With optB86b-vdW, we obtain for a neutral Ge vacancy (site 10 of 12) in SnGe6Si in Cm (48-atom cell, from the pure elements) (remark: doubtful: it includes the strain energy of another functional's geometry) a formation energy of 0.2 eV.
With HSE06, we obtain for a neutral Au vacancy (next to 6 Sb) in Au4GeSb3 in Pm-3m (32-atom cell, from the pure elements) (remark: doubtful: it includes the strain energy of another functional's geometry) a formation energy of 0.4 eV.
Calculations on a neutral Sn-on-Ca antisite (next to 12 Au and 4 Sn) in Ca3Au8Sn3 in P-1 (28-atom cell, from the pure elements) with vdW-DF2 (remark: doubtful: it includes the strain energy of another functional's geometry) yield a formation energy of 2.5 eV.
With PBEsol, we obtain for the neutral barium vacancy (12-fold site) in Ba3Nb2S7 in I4/mmm (24 atoms per supercell, pure elements as reference) a formation energy of 5.2 eV.
Calculations on neutral interstitial zinc in La2Pd5Zn2 in P4/mmm (36 atoms per supercell, pure elements as reference) with HSE06 (remark: doubtful: it includes the strain energy of another functional's geometry) yield a formation energy of 0.9 eV.
Calculations on the neutral titanium vacancy in HfTiGe in P31m (27 atoms per supercell, pure elements as reference) with SCAN+rVV10 (remark: doubtful: it includes the strain energy of another functional's geometry) yield a formation energy of 3.1 eV.
Calculations on the neutral platinum vacancy (site 3 of 4) in Hf2Pt9Ga in P4/mmm (24 atoms per supercell, pure elements as reference) with rMS-RPBEl (remark: doubtful: it includes the strain energy of another functional's geometry) yield a formation energy of 2.5 eV.
Calculations on a neutral Ru vacancy in NbRu2Fe in Fm-3m (32-atom cell, from the pure elements) with LDA (remark: doubtful: it includes the strain energy of another functional's geometry) yield a formation energy of 2.2 eV.
Calculations on the neutral niobium vacancy in Nb2PtGa3 in P63/mmc (36 atoms per supercell, pure elements as reference) with HSE06 (remark: doubtful: it includes the strain energy of another functional's geometry) yield a formation energy of 3.1 eV.
With MACE-MPA-0 (machine-learned potential), we obtain for the neutral magnesium vacancy (site 1 of 3) in Mg3CdZn3O7 in Cm (28 atoms per supercell, pure elements as reference) a formation energy of 7.2 eV.
Calculations on a neutral Ca vacancy in Sr2CaP4 in Cc (28-atom cell, from the pure elements) with MACE-MPA-0+D3(BJ) (machine-learned potential) yield a formation energy of 3.4 eV.
Calculations on the neutral fluorine vacancy in BiSF in P63mc (24 atoms per supercell, pure elements as reference) with PBEsol (remark: doubtful) yield a formation energy of 4.0 eV.
Calculations on neutral titanium on the manganese site in Ti3MnRh2 in P4/mmm (24 atoms per supercell, pure elements as reference) with r²SCAN yield a formation energy of 1.0 eV.
Calculations on the neutral titanium vacancy (site 2 of 5) in Ti7WCu8 in Amm2 (32 atoms per supercell, pure elements as reference) with PET-OMAD-S (machine-learned potential) yield a formation energy of 2.9 eV.
With LDA, we obtain for a neutral copper interstitial in InGa5Al2N8 in P3m1 (48 atoms per supercell, pure elements as reference) (remark: doubtful: it includes the strain energy of another functional's geometry) a formation energy of 3.8 eV.
With TM, we obtain for the neutral tellurium vacancy in BaIn2Te4 in I422 (28 atoms per supercell, pure elements as reference) (remark: doubtful: it includes the strain energy of another functional's geometry) a formation energy of 2.0 eV.